At the DFT-HSE06 level, Co20Cu2FeMn (Amm2) shows a DOS within ~0.4 eV of E_F of 0.336 states/eV per atom, a DOS spin polarization near E_F of -37.98 % and a largest on-site spin moment of 3.620 μB.
According to DFT (LDA), AuMn5 (Cmmm) has a DOS within ~0.4 eV of E_F of 1.335 states/eV per atom and a largest on-site spin moment of 3.426 μB.
At the DFT (LDA) level, InNi9Sn2 (P4/mmm) shows a DOS within ~0.4 eV of E_F of 1.058 states/eV per atom.
According to SG4, CoLaSn4 (Cmcm) has a DOS within ~0.4 eV of E_F of 0.596 states/eV per atom.
At the DFT-HSE06 level, C4LaNi2 (I4_1/amd) (same cell size and shape as LaNi2O4) shows a DOS within ~0.4 eV of E_F of 0.160 states/eV per atom.
At the r2SCAN+D3(BJ) level, HfS8SnV2 (P2/m) (moments aligned ferromagnetically) shows a DOS within ~0.4 eV of E_F of 0.378 states/eV per atom, a DOS spin polarization near E_F of 79.44 % and a largest on-site spin moment of 1.234 μB.
According to MVS, Cu4HfSi8Ti2Zr (I4mm) has a DOS within ~0.4 eV of E_F of 0.382 states/eV per atom.
According to DFT-PBEsol, Au2P4Pb3Zn2 (P-3m1) has a DOS within ~0.4 eV of E_F of 0.195 states/eV per atom.